Simulation summary

1. α-quartz silica, Cd_Si, net spin 1 μB at charge -1 and 0 μB at charge -2: HISS (remark: such values missed their lab check) E_em^vert (e⁻ capture, initial q = -1) 3.32 eV, vertical absorption energy for exciting an electron from the defect at charge -2 to the conduction band 6.41 eV, vertical optical emission energy, defect to valence band, charge -2 before capture 2.56 eV, vertical valence-band-to-defect transition energy, initial charge -1 5.65 eV
2. low-density amorphous InGaZnO4 (5.53 g/cm³), O atom (bonded to 2 Ga and 1 Zn; 2.62 Å from the defect) at interstitial H (charge -1; as a hydroxyl; nearest metals Zn at 2.4 Å, Ga at 2.4 Å, Ga at 2.5 Å, Ga at 2.6 Å and In at 2.7 Å): r2SCAN meta-GGA (remark: such values missed their lab check; a learned potential made the glass; metals trap two of the electrons, and in HSE06 such forms are almost never as stable as charge +1; includes a lasting rearrangement of the glass) NQCC C_Q for ¹⁷O 5.20 MHz, EFG asymmetry parameter η 0.84
3. tetragonal Al4Ca (I4/mmm), (100) top surface, current along [010], single crystal with fully diffuse surfaces: r2SCAN + a Boltzmann size-effect model (remark: not checked against measurements; its bulk resistivity comes from a calculation that missed its lab check) ρ_film (5 nm, 295 K) 33.8 μΩ·cm, ρ_film (10 nm, 295 K) 25.9 μΩ·cm, ρ_film (20 nm, 295 K) 21.8 μΩ·cm
4. Cl at the Σ9 (221)[1-10] symmetric tilt grain boundary in fcc Ir, substituting for Ir, 4.51 solute atoms per nm²: LAK + Landauer transport (remark: the same calculation in r2SCAN missed its lab check on pure metals' clean boundaries; the solute changed the boundary's structure; may not be converged) ΔRA relative to the clean boundary 0.154 fΩ m², specific resistance 0.829 fΩ m², average electron reflection coefficient 61.5 %, Landauer conductance per unit cross-sectional area 0.7417 ×10¹⁵ S/m²
5. Hf0.5Zr0.5O2:La (Pca2₁, 12.5% cation-site substitution, 3.12% of O sites vacant for charge balance), (111) film at 0% biaxial strain, one quasi-random Hf14Zr14La4O62 cell, single domain, axis 1 the long one and 3 along the polarization as counted from fluorite: DFT-LDA (remark: not checked against measurements; the polar phase is strongly distorted; functionals disagree widely) piezoelectric stress constant e33 -0.53 C/m²
6. amorphous Al2O3 with 7.2×10¹⁴ OH/cm², bis(cyclopentadienyl)dihydridomolybdenum adsorbed on a full inhibitor layer of bis(dimethylamino)dimethylsilane (bound by SiMe2(NMe2)2 + H* → SiC4H12N* + C2H7N; 1.8 per nm²), less one molecule per cell,, 1.11 nm² cell: transition-state theory on ωB97M-V//r2SCAN+rVV10 (remark: not checked against measurements; one patch of a glass that a learned potential made; the slab has a lower form; with estimated vibrations) k_B T² d ln k_des/dT for molecular desorption at 250 °C 1.12 eV, log10 of the molecular desorption rate constant in s⁻¹ at 150 °C 3.6, log10 of the molecular desorption rate constant in s⁻¹ at 250 °C 6.2, log10 of the molecular desorption rate constant in s⁻¹ at 350 °C 7.9
7. decomposition of surface-bound AlI2 to surface-bound AlI and iodine adatom on Mo(321): r2SCAN+rVV10//rev-vdW-DF2 (remark: the same calculation in rev-vdW-DF2 missed its lab check; a bond is so stretched that an adsorbate may be little more than its pieces; no saddle, as the path falls straight to the products; the top lies below the separated reactants or products) maximum energy along the proposed reaction path, relative to the adsorbed reactant -0.01 eV
8. GaAs (F-43m) with 6.25% of the As atoms replaced by S (1.4×10²¹ cm⁻³), periodic array of neutral dopants, at the undoped r2SCAN lattice, no spin-orbit coupling: TASK on r2SCAN geometries (remark: the same calculation in HSE06 missed its lab check; the Fermi level is uncertain; the sampled k-points may miss some valleys) E_F − E_VBM 2.321 eV, increase in the optical absorption threshold energy 0.878 eV
9. the gas-phase protolysis MoO2I2 + HCl → MoO2ClI + HI: ωB97M-V//ωB97X-D3(BJ) (remark: this method missed its lab check on activation energies) activation enthalpy ΔH‡ at 298 K for the singlet pathway from isolated reactants 60.2 kJ/mol
10. AlN in the wurtzite structure with 4.17% of its cations and 4.17% of its nitrogen atoms removed to form compensating vacancies, stress-free, Al46N46 cell: DFT (PBEsol) piezoelectrically stiffened longitudinal sound velocity along the c axis 9.97 km s⁻¹
11. amorphous indium-zinc oxide (1:5 In:Zn), O atom (bonded to 1 In and 3 Zn at 1.96 to 2.09 Å), defect-free, quenched sample 1: r2SCAN with semicore states (remark: such values missed their lab check; a learned potential made the glass) NQCC C_Q for ¹⁷O -1.94 MHz
12. a shorted capacitor of tetragonal (P4mm) BaTiO3 (001) between Pt(001) electrodes, 25 cation planes thick, ending in TiO2, fcc Pt strained to fit the film, abrupt single-domain model, at the interface that the polarization points away from: r2SCAN+rVV10 (remark: not checked against measurements) areal density of O(film)–Pt(electrode) contacts 12.7 per nm², shortest O(film)–Pt(electrode) distance 2.11 Å, mean contact distance d(O_film–Pt_electrode) 2.11 Å, areal density of Ti(film)–Pt(electrode) contacts 25.4 per nm², shortest Ti(film)–Pt(electrode) distance 2.92 Å, mean contact distance d(Ti_film–Pt_electrode) 2.92 Å
13. A-lanthanum oxide, In_La-V_La pair, in the lowest form on its migration path: HSE06 hybrid DFT (remark: a rival form or path lies close; not checked against measurements) lowest principal elastic dipole moment at charge -3 and E_F = E_v (positive sign: defect expands the lattice) 2.9 eV, elastic dipole tensor, middle principal component, q = -3, E_F at VBM, positive if the defect expands the lattice 5.7 eV, largest principal value of the elastic dipole tensor in charge state -3 with the Fermi level at the VBM (positive for lattice expansion) 6.0 eV
14. wurtzite AlN containing 8.33 at.% yttrium relative to total cations, stress-free, one quasi-random Al44Y4N48 cell, single domain: r2SCAN+rVV10 e33^clamped-ion -0.46 C/m², internal-strain part of the piezoelectric stress constant e33 2.17 C/m², C33 at fixed internal atomic coordinates 437 GPa
15. wurtzite CdSe (P63mc), Ge on Se's site: HSE06 hybrid DFT nearest-neighbor Ge-Cd distance (charge state -1) 2.54 Å, Δr(Ge) from the lattice site, q = -1 0.09 Å
16. Ta_3 cluster on monolayer MoS2, lowest flat-lying form: r2SCAN+rVV10 shortest Ta-Ta distance in the cluster 2.71 Å, d_min(S_surf) 2.31 Å, net atomic charge summed over the cluster, Bader method 2.58 e, net spin magnetisation of the cluster by Hirshfeld partitioning 0.6 Bohr magnetons, adhesion energy relative to the free cluster frozen in its supported geometry (positive = bound) 7.18 eV
17. S at the coincidence interface of Cu(111) with Ta-terminated rock-salt TaN(111), one solute atom per 0.72 nm², matched at 13:9 surface cells, rotated by 13.9°, TaN strained by -2.3% and -2.3%: RPBE (remark: the same calculation in r2SCAN missed its lab check; an idealized interface, with no sites tried inside the TaN; the partner has distorted; the conductor would break within itself first) Δ(2γ_int) per solute atom in the Rice-Wang model, solute on the TaN fracture surface (negative = embrittling) -3.31 eV
18. Mo-for-Si substitution at the Σ11 (113)[1-10] symmetric tilt grain boundary in cubic fluorite-type CoSi2, substituting on the most compressed Si site, one solute atom per 0.94 nm²: r2SCAN meta-GGA (remark: not checked against measurements; the solute relaxes over 1 Å off that site) segregation energy from substitutional solution in the CoSi2 bulk (negative when the solute is bound) 0.22 eV
19. zinc-blende InP (F-43m), interstitial H next to interstitial H, in its lowest form at each charge: HSE06 hybrid DFT (remark: the pair may not be bound) lowest principal elastic dipole moment at charge +2 and E_F = E_v (positive sign: defect expands the lattice) 10.2 eV, elastic dipole tensor, middle principal component, q = +2, E_F at VBM, positive if the defect expands the lattice 12.4 eV, largest principal value of the elastic dipole tensor in charge state +2 with the Fermi level at the VBM (positive for lattice expansion) 15.6 eV
20. gas-phase dissociative ionization e⁻ + In(hmds) → In⁺ + hmds + 2 e⁻, hmds: bis(trimethylsilyl)amido: B2GP-PLYP-D3(BJ)//ωB97X-D3(BJ) (remark: not checked against measurements) reaction threshold energy from thermochemistry at 0 K 9.46 eV
21. ZB gallium arsenide, Ti_i: HSE06 hybrid DFT (remark: a lower state may be missing; this method missed its lab check on levels) zero-phonon transition energy for electron capture by the q = +2 defect 0.80 eV, Franck-Condon shift d_FC for capture of an electron by a center of charge +2 0.12 eV, avg. phonon energy (e⁻ capture at q = +2) 24 meV, lower bound on the Huang–Rhys factor S for electron capture in charge state +2 5.1, classical energy barrier to non-radiative electron capture by the defect in charge state +2 0.91 eV, PL peak position for radiative electron capture by the +2 charge state 0.67 eV
22. amorphous In-Ga-Zn oxide (In:Ga:Zn = 5:1:3), O atom (bonded to 3 In; 2.99 Å from the defect) at interstitial H (charge -1; as H on metal; nearest metals Zn at 1.7 Å, In at 1.8 Å, Zn at 2.6 Å, Zn at 3.1 Å and Ga at 3.2 Å): r2SCAN meta-GGA (remark: such values missed their lab check; a learned potential made the glass; usually not the lowest form at this charge) NQCC C_Q for ¹⁷O 5.02 MHz, EFG asymmetry parameter η 0.73
23. rutile tin dioxide (P4_2/mnm), W_Sn, charge +2, no free-carrier scattering, 1e20 defects/cm³, averaged over directions: PBEsol (partly with r2SCAN force constants) + T-matrix and Boltzmann transport (remark: the same calculation in r2SCAN missed its lab check on dopants that give free carriers; the defect's scattering is probably a little low; the change in the bonds probably reaches beyond the atoms calculated) lattice thermal conductivity (LTC) at T = 200 K 38.9 W/(m·K), lattice thermal conductivity (LTC) at T = 400 K 20.6 W/(m·K), lattice thermal conductivity (LTC) at T = 600 K 14.1 W/(m·K)
24. vacancy-compensated Sr-doped Pca2₁ HfO2 (Sr on 6.25% of cation sites, vacancies on 3.12% of O sites) with the dopants filling adjacent cation planes normal to b in turn, stress-free, Hf30Sr2O62 cell: r2SCAN+rVV10 (remark: not checked against measurements) ε_∞ (mean) 4.62
25. fourth transition state in the aqueous cleavage of the Si-O bond of Si(OH)F2-OSiH3 (a cluster model of SiO2) by F⁻, 3 further explicit waters, etchant at 1 mol/L, associative path; at this point: Si-O breaks: ωB97M-V/SMD//B3LYP-D4 Si–O(leaving group) Wiberg bond index 0.17, IAO charge on the central Si atom 1.96 e, IAO partial charge of the leaving oxygen atom -0.87 e
26. amorphous In-Ga-Zn-O (In:Ga:Zn = 1:2:1), O atom (bonded to 2 In and 1 Ga; 3.96 Å from the defect) at an O vacancy holding one H (charge -1; as H on metal; the missing O was bonded to 2 In and 1 Ga; nearest metals Ga at 1.6 Å, In at 1.9 Å, In at 2.3 Å, In at 3.2 Å and Zn at 3.3 Å): HSE06 on r2SCAN geometries (remark: such values missed their lab check; a learned potential made the glass; metals trap two of the electrons, and in HSE06 such forms are almost never as stable as charge +1) NQCC C_Q for ¹⁷O 5.81 MHz
27. cyclic surface species [C(C(CH2)2)CH(O)CHC(CH)CHCH] on Ru(0001): rev-vdW-DF2 shortest C-Ru distance (adsorbate C, surface Ru) 2.00 Å, shortest O-Ru distance (adsorbate O, surface Ru) 1.98 Å, longest intra-adsorbate C-C bond length 1.54 Å, intra-adsorbate C–O bond length 1.42 Å
28. gas-phase reaction W(NtBu)2F2 → W(NtBu)2F + F: a collision-limit estimate on PBE0-D3(BJ) (remark: not checked against measurements) log10(k∞,max/s⁻¹) at 200 °C -43.1, log10(k∞,max/s⁻¹) at 300 °C -32.3, log10(k∞,max/s⁻¹) at 400 °C -24.8
29. amorphous indium-gallium oxide (3:1 In:Ga), In atom (bonded to 6 O; 3.49 Å from the defect) at interstitial H (charge -1; as H on metal; nearest metals In at 1.9 Å, In at 2.0 Å, In at 3.2 Å, In at 3.4 Å and In at 3.5 Å): LAK on r2SCAN geometries (remark: such values missed their lab check, which had only other elements; a learned potential made the glass; usually not the lowest form at this charge) C_Q(¹¹⁵In) 140 MHz
30. F_i in a stack of amorphous SiO2 between W(110) electrodes at 1.8 excess O per square nanometre, 1.6 Å from the electrode's outer plane at interface 1, 8.8×10¹³ per cm²: DFT (PBEsol) (remark: one site in one model) defect-to-electrode electron transfer (Bader charge analysis) -0.63, Q_Bader(F) -0.71 e
31. alpha-antimony telluride, Sn_Sb: DD-RSH-CAM nearest-neighbor Sn-Te distance (charge state -1) 3.06 Å, Δr(Sn) from the lattice site, q = -1 0.03 Å
32. the gas-phase reaction GaCl2(OAc) → GaCl2 + OAc: ωB97M-V//PBE0-D3(BJ) (remark: not checked against measurements) bond-breaking enthalpy at 298 K 448.5 kJ/mol, ΔG (298 K, 1 bar) 394 kJ/mol, ΔG (500 K, 1 bar) 356 kJ/mol, ΔG (700 K, 1 bar) 319 kJ/mol